| crystal | symmetry | case | method | remark | result |
|---|---|---|---|---|---|
| corundum (Al2O3) | - | missing oxygen atom complexed with a lanthanum atom occupying an aluminum lattice site, charge +1, spin 1/2, about C1 symmetry, nucleus: Al with 5 O at 1.78 to 2.00 Å, 2.94 Å from the atom with the most spin | PBEsol on HSE06 geometries | the sign means little, as η is near 1 | ²⁷Al nuclear quadrupole coupling constant (NQCC) 3.87 MHz |
| wurtzite AlN | P6_3mc | beryllium atom occupying an aluminum lattice site, charge 0, spin 1/2, about C3v symmetry, nucleus: Al with 4 N at 1.88 to 1.91 Å, 3.75 Å from the atom with the most spin, mean of 6 alike | PBEsol on HSE06 geometries | - | ²⁷Al nuclear quadrupole coupling constant (NQCC) 2.52 MHz; Voronoi spin population of the atom 0.000 electrons |